DFT results

- hexagonal YLuO3 [P63/mmc]: PBE computed direct band gap 3.167 eV
- rhombohedral HgZnS2 [R3m]: HSE06 computed direct band gap 1.161 eV
- rhombohedral Ge3Hf3N8 [R3]: GLLB-SC computed direct band gap 2.449 eV
- tetragonal SnSiC2 [P-4m2], (100) in-plane biaxial strain of +1%, no out-of-plane cell relaxation: HSE06@PBE computed direct band gap 2.777 eV
- monoclinic Cd2V2O7 [C2/m]: HSE06 computed direct band gap 4.189 eV
- orthorhombic Ba2TiPbO6 [Amm2], (001) in-plane biaxial strain of +1.5%, no out-of-plane cell relaxation: LAK computed direct band gap 1.288 eV
- double perovskite Cs2NaScCl6 [Fm-3m]: HSE06 computed direct band gap 5.647 eV
- rhombohedral ScAl3O6 [R3]: LAK computed direct band gap 6.096 eV
- rhombohedral Al5PAs4 [R3m]: PBE computed direct band gap 1.884 eV
- monoclinic BaCaMg4As4 [P2/m]: HSE06@PBE computed direct band gap 1.819 eV
- trigonal GaAlSb2 [P3m1]: PBE0 computed direct band gap 1.258 eV
- rhombohedral MgZnHfSnO6 [R3], under uniaxial strain of +2.4% in the [0001] direction, other dimensions fixed: LDA computed direct band gap 3.083 eV